Calculated properties

crystal, symmetry, system, functional, remark, result
hydroxylated α-Al2O3(0001) (15.3 bridging OH/nm²), -, "band of the antisymmetric Mo-F stretch of F bonded to Mo (mixed with the skeletal bend at Al bonded to six O; one mode per cell) at the reacting site after the step O-H* + O-MoF5* → (O)2MoF4* + HF (earlier: MoF6 binds at O-H and loses F as HF), 1.4 nm² supercell", DFT (PBEsol), "such values missed their lab check in r2SCAN+rVV10; the product may have lower forms; less sure, as it couples to atoms that were held", harmonic wavenumber 439 cm-1
wurtzite gallium(III) nitride, "P63mc, No. 186", "Ge–O defect pair (Ge_Ga–O_N), charge 0, Cs symmetry, local vibrational mode: the only one, in a phonon gap", RPBE at r2SCAN's lattice, "its lab check passed, but had no case like this", harmonic wavenumber 345 cm-1
diamond cubic silicon, "Fd-3m, No. 227", "Te–N defect pair (Te_Si–N_i), charge +1, Cs symmetry, local vibrational mode: the 2nd highest of 3", PBEsol at r2SCAN's lattice, -, "harmonic wavenumber (64-site cell, one k-point) 681 cm-1"
amorphous Si3N4 with 4.3 F and 4.3 NH per nm², -, "band of the N-H stretch of NH bonded to two Si (3 modes per cell), 1.2 nm² supercell", rev-vdW-DF2, "such values missed their lab check in r2SCAN+rVV10; one small patch, and a learned potential made the glass", harmonic wavenumber (intensity-weighted mean) 3441 cm-1